{"compound": "tetragonal RuHfSr2O6", "space_group": "I4/m", "method": "BLYP", "remark": "doubtful: it includes the strain energy of another functional's geometry", "formation energy per atom [eV/atom]": -2.72}
{"compound": "rhombohedral GaScY2N4", "space_group": "R-3m", "method": "GGA-PBEsol", "formation energy per atom [eV/atom]": -1.44}
{"compound": "orthorhombic Sn8CdAu", "space_group": "C222", "method": "GGA-PBEsol", "formation energy per atom [eV/atom]": -0.05}
{"compound": "orthorhombic MnSTe", "space_group": "Pca21", "method": "GGA-PBEsol", "formation energy per atom [eV/atom]": -0.28}
{"compound": "monoclinic ordered BeTe0.5Se0.5", "space_group": "Cm", "method": "GGA-PBE", "formation energy per atom [eV/atom]": -0.56}
{"compound": "Hf3MoN4", "space_group": "Pmn21", "method": "r²SCAN", "formation energy per atom [eV/atom]": -1.36}
{"compound": "orthorhombic titanium monosilicide", "space_group": "Cmmm", "method": "RPBE", "remark": "doubtful: it includes the strain energy of another functional's geometry", "formation energy per atom [eV/atom]": -0.49, "measured": "TiSi (Pnma): formation enthalpy = -159 kJ/mol, or -0.824 eV/atom"}
{"compound": "trigonal Ga2AlIn9Te3Se9", "space_group": "P31m", "method": "r2SCAN+D3(BJ)-ATM+SOC", "remark": "doubtful: it includes the strain energy of another functional's geometry", "formation energy per atom [eV/atom]": -0.60}
{"compound": "orthorhombic NbTa2N3", "space_group": "Amm2", "method": "MACE-MPA-0 (machine-learned potential)", "formation energy per atom [eV/atom]": -1.09}
{"compound": "rhombohedral In4AuCo", "space_group": "R-3m", "method": "r²SCAN", "remark": "doubtful: it includes the strain energy of another functional's geometry", "formation energy per atom [eV/atom]": -0.11}
{"compound": "tetragonal ordered Sn0.5Si0.5O2", "space_group": "I41/amd", "method": "LAK", "remark": "doubtful: it includes the strain energy of another functional's geometry", "formation energy per atom [eV/atom]": -2.38}
{"compound": "hexagonal Mo3Nb2HfN6", "space_group": "P-62m", "method": "PET-OMat-S (machine-learned potential)", "formation energy per atom [eV/atom]": -0.84}
{"compound": "SrNi2Ge2", "space_group": "I4/mmm", "method": "GGA-PBE", "remark": "doubtful: it includes the strain energy of another functional's geometry", "formation energy per atom [eV/atom]": -0.49}
{"compound": "Ge2Bi2S2Te3", "space_group": "Cm", "method": "GGA-PBEsol", "formation energy per atom [eV/atom]": -0.14}
{"compound": "NiAg3", "space_group": "Pm-3m", "method": "GGA-PBEsol", "remark": "doubtful: it includes the strain energy of another functional's geometry", "formation energy per atom [eV/atom]": 0.23}
{"compound": "monoclinic SnZrS4", "space_group": "C2/m", "system": "nanosheet, 1L", "method": "LAK", "remark": "doubtful: it includes the strain energy of another functional's geometry", "formation energy per atom [eV/atom]": -1.07}
{"compound": "hexagonal AlCdY3S7", "space_group": "P63", "method": "PET-MAD-S 1.6 (machine-learned potential)", "formation energy per atom [eV/atom]": -1.90}
{"compound": "trigonal In2CS", "space_group": "P3m1", "method": "GGA-PBEsol", "formation energy per atom [eV/atom]": 0.24}
{"compound": "MgRuO3", "space_group": "R3c", "method": "r²SCAN", "formation energy per atom [eV/atom]": -1.84}
{"compound": "rhombohedral Al3ScZnMgO8", "space_group": "R3m", "method": "SevenNet-l3i5 (machine-learned potential)", "formation energy per atom [eV/atom]": -2.84}
{"compound": "rhombohedral Sc2Se2Te", "space_group": "R-3m", "method": "r²SCAN", "remark": "doubtful: it includes the strain energy of another functional's geometry", "formation energy per atom [eV/atom]": -1.73}
{"compound": "HfZr2CN2", "space_group": "P3m1", "method": "MACE-MPA-0 (machine-learned potential)", "formation energy per atom [eV/atom]": -1.53}
{"compound": "rhombohedral AlGaO3", "space_group": "R32", "method": "r²SCAN", "formation energy per atom [eV/atom]": -2.68}
{"compound": "MoSSe", "space_group": "P-3m1", "system": "sheet, 1 layer", "method": "r²SCAN", "remark": "doubtful: it includes the strain energy of another functional's geometry", "formation energy per atom [eV/atom]": -0.86}